Na2CdS2 (Ibam)
functional: DFT (PBEsol)
mean high-frequency relative permittivity: 4.603
directionally averaged long-wavelength refractive index: 2.146

Ge3Si3P4As2 (Cm), sheet, 1 layer
functional: r2SCAN+D3(BJ)
remark: doubtful
E_vac − E_VBM: 5.74 eV

NaAlSSe (R3m)
functional: PET-OMAD-S (machine-learned potential)
elastic stiffness constant C44: 25.96 GPa

AgAlCl4 (C2/m)
functional: rev-vdW-DF2
electron band mass: 0.38 m_e

Ga2Al3As5 (Cm), neutral F interstitial, 30-atom cell, from the pure elements
functional: DFT (PBEsol)
remark: doubtful
defect formation energy: -2.56 eV

KRbAgAlF6 (F-43m), neutral vacant fluorine site, 40-atom cell
functional: DFT (PBE)
total spin magnetic moment of the cell: 1 μB
maximum site-projected spin moment: 0.678 μB

BaSr2Ti2SnO9 (P3m1), neutral Ti-on-Sr antisite (site 1 of 2), 30-atom cell
functional: SCAN
total spin magnetic moment of the cell: 2 μB
maximum site-projected spin moment: 0.936 μB

α-cristobalite SiO2 (P43212), (001) surface, 5.2 Å film
functional: PBE+D3
E_vac − E_VBM: 7.56 eV
observed: SiO2 (amorphous): ionisation energy = 9.4 eV

Li4SrSe2I2 (P4/mmm), tellurium substitutional on iodine (4-fold site), 1 in 8
functional: DFT (PBEsol)
total spin magnetic moment of the cell: 1 μB
maximum site-projected spin moment: 0.254 μB

wurtzite GaSb, (10-10) surface, 11.2 Å film
functional: DFT-LDA
remark: doubtful: it includes the strain energy of another functional's geometry
E_surf: 0.57 J m⁻²

Cd2V2O7 (C2/m), (110) surface, 10.9 Å film
functional: rSCAN
calculated Eg^dir: 3.087 eV

HfVB2 (Pmn21), (110) surface, 8.2 Å film
functional: DFT (PBEsol)
work function φ: 4.12 eV

LuN (Fm-3m), (001) surface, 9.4 Å film
functional: MACE-MPA-0 (machine-learned potential)
E_surf: 1.12 J m⁻²

ordered Mg0.25Cd0.5Zn0.25S (P3m1), neutral vacant sulfur site (next to 3 Cd and 1 Zn), 32-atom cell
functional: DFT (PBEsol)
calculated maximum gap around the Fermi energy: 1.490 eV
calculated energy gap between occupied and unoccupied states: 1.490 eV

YCBr, 2D sheet
functional: PBE+SOC
mean density of states in a window of roughly ±0.4 eV centred on EF: 0.257 states/eV per atom

K2TaNbO6 (P4/mmm), neutral O vacancy (next to 1 Nb and 1 Ta), 30-atom cell, from the pure elements
functional: DFT (r2SCAN)
defect formation energy: 6.20 eV